crystal	space group	theory	calculated VBM–CBM gap [eV]
rhombohedral ordered Ta₀.₅Nb₀.₅C	R3̄m	r2SCAN	0.00